DFT results

B6N5As [R32], at 3 GPa
functional: rev-vdW-DF2
volumetric change: -6.743 %

InBNP [P3m1], at 4 GPa
functional: PBEsol
volumetric change: -2.750 %

GeBiGaS4 [I-4m2, #119], at p = 0.5 GPa
functional: PBE
volumetric change: -0.993 %

HfMoO5 [I4mm, #107], at p = 2.5 GPa
functional: PBEsol
volumetric change: -1.879 %

Fe6GaSn [P4/mmm], at 15 GPa
functional: PBEsol
volumetric change: -6.465 %

W4CoNi [R-3m, #166], at p = 6 GPa
functional: PBEsol
volumetric change: -2.341 %

Tl3Al [P-6m2, #187], at p = 2 GPa
functional: PBE
volumetric change: -5.653 %

14H-SiC [P3m1, #156], at p = 5 GPa
functional: PBEsol
volumetric change: -2.133 %

Au3Ag2Cu2Al2 [P3m1, #156], at p = 1.5 GPa
functional: PBEsol
volumetric change: -1.020 %

SnReSe4 [P3m1], at 1.5 GPa
functional: rev-vdW-DF2
volumetric change: -3.808 %

In2GaAlN4 [P3m1, #156], at p = 9 GPa
functional: PBE
volumetric change: -5.374 %

AlTaO4 [P-4m2, #115], at p = 3 GPa
functional: PBEsol
volumetric change: -1.450 %

PbReS2Se2 [P3m1, #156], at p = 6 GPa
functional: rev-vdW-DF2
volumetric change: -11.96 %

PbTi2SiO8 [P3m1], at 2 GPa
functional: PBEsol
volumetric change: -2.046 %

Fe2Ni [I4/mmm], at 4.5 GPa
functional: PBE
volumetric change: -2.571 %

GeSn2 [P-3m1, #164], at p = 4.5 GPa
functional: PBE
volumetric change: -8.329 %

NaLiNb2O6 [R3, #146], at p = 3 GPa
functional: PBE
volumetric change: -2.956 %

Y2InGaS6 [P-6m2, #187], at p = 1.5 GPa
functional: r2SCAN
volumetric change: -1.843 %

ZnAl2SiO6 [P-3m1, #164], at p = 3 GPa
functional: PBE+D3(BJ)
volumetric change: -3.796 %

BaAl2ZrO6 [R32, #155], at p = 4 GPa
functional: PBE
volumetric change: -2.415 %

TiSn2SiO8 [P3m1, #156], at p = 2 GPa
functional: PBEsol
volumetric change: -1.960 %

Ca2ScNbO6 [P4/mmm, #123], at p = 1.5 GPa
functional: PBEsol
volumetric change: -0.883 %

Li2OsFeN6 [R-3], at 4 GPa
functional: PBE
volumetric change: -2.964 %

TaMoC2 [R-3m, #166], at p = 9 GPa
functional: PBE
volumetric change: -2.573 %